Simulation summary

c-C5H5(a) + O(a) → c-[CCHCHCHCH](a) + OH(a) on Pt(111) by optB88-vdW//rev-vdW-DF2 (remark: the same calculation in rev-vdW-DF2 missed its lab check) -> barrier height from the separately adsorbed reactants 1.70 eV
single interstitial Re atom in a-NbN, inserted into the largest voids, then relaxed, average over sites by PBEsol on r2SCAN geometries (remark: the same calculation in r2SCAN missed its lab check; a learned potential made the glass; other atoms move most in some hops; the glass settled further at some sites; some hops end in hardly any well; single hops understate the barrier to diffusion) -> lowest barrier for a single hop 1.89 eV, solution energy at the easiest hop's saddle against bulk Re 3.17 eV
molybdenite (molybdenum disulfide) (P63/mmc), Ti_Mo–O_S, 2H phase, at the experimental lattice parameters, q = -2 by DFT (r2SCAN) (remark: such values missed their lab check, which had only other elements) -> initial-state S 2p core-level binding-energy shift relative to the perfect crystal, averaged over 2 atoms 4.0 Å from the defect center -0.74 eV, initial-state Mo 3d core-level binding-energy shift relative to the perfect crystal, averaged over 2 atoms 4.1 Å from the defect center -0.94 eV
BAs (F-43m) with O on 3.12% of the As sites (1.1×10²¹ cm⁻³), periodic array of neutral dopants, at the undoped r2SCAN lattice, site symmetry mm2, no spin-orbit coupling by TASK on r2SCAN geometries (remark: not checked against measurements; another form is close in energy, and other methods may prefer it) -> supercell magnetic moment per dopant atom 1 μ_B, O magnetic moment 0.02 μ_B, magnetization on the sites adjacent to O 0.45 μ_B
monoclinic hafnium oxide, V_Hf–W_Hf, total spin moment of 0 μB in the -2 charge state and 1 μB in the -3 charge state by DD-r2SCAN (remark: the host also self-traps holes; such values missed their lab check) -> emission FWHM at 0 K for hole capture in charge state -3 0.54 eV
the aqueous oxidation of the Si-Si bond of SiH2(SiH3)-SiH3 (a cluster model of silicon) by H2O2 with HCl, 3 further explicit waters, etchant at 1 mol/L, its parts already together, one-step oxidation by ωB97M-V/SMD//B3LYP-D4 (remark: this method missed its lab check) -> electronic energy of the transition state relative to the separated reactants (2 Si-O bonds form, Si-Si breaks, O-O breaks and 2 H transfers) 83.3 kJ/mol
amorphous In-Zn-O with In:Zn = 1:5, O atom (bonded to 4 Zn; 3.83 Å from the defect) at interstitial H (charge +1; as a hydroxyl; nearest metals Zn at 2.2 Å, Zn at 2.4 Å, Zn at 2.4 Å, Zn at 2.7 Å and In at 2.7 Å) by LAK on r2SCAN geometries (remark: such values missed their lab check; a learned potential made the glass; includes a lasting rearrangement of the glass; the sign means little, as η is near 1) -> C_Q(¹⁷O) 2.86 MHz
Ru2Al3 (I4/mmm), free-standing [100] NW (diameter 0.47 nm), 4 atoms/cell, cell formula Al2Ru2 by PBEsol on rescaled r2SCAN geometries (remark: functionals differ widely on its moments) -> maximum magnetic moment per atomic site 0.32 μ_B, lowest site magnetic moment (largest moment taken as positive) -0.01 μ_B, Σμ_i over all atoms in the 4-atom cell 0.62 μ_B